Calculated properties

Sc2MgO in R-3m by r2SCAN → lowest plasmon 8.40 eV, width of hyperbolic range 0.00 eV
CoIrAl2 in Fm-3m by r2SCAN → lowest plasmon 21.91 eV, plasmonic quality −ε1/ε2 at 633 nm 0.13